DFT results

When the transition state of the gas-phase addition Ta((CH3)3CN)(N(CH3)2)3 + Si2H6 → Ta(SiH3NC(CH3)3)(N(CH3)2)3(SiH3) (via the spin-singlet route) is calculated with ωB97X-D3(BJ), the Ta-H Mayer bond order (longer additional bond between the two reactants) is 0.23 and the total Hirshfeld charge on the first reactant's atoms is 0.21 e.